* zinc-blende GaAs in F-43m, Ir on Ga's site, charge 0, spin 1, about Cs symmetry, nucleus: As with 1 Ir at 2.40 Å and 3 Ga at 2.45 to 2.49 Å, 2.4 Å from the atom with the most spin, mean of 2 alike: hybrid DFT (HSE06) (remark: the ground state is unsure; the isotropic part lacks core polarization; in a test radical the isotropic part was over 25% off the all-electron value) ⁷⁵As isotropic hfcc 61.2 MHz, axial hyperfine interaction parameter b for ⁷⁵As (where A∥ = a + 2b) 15.6 MHz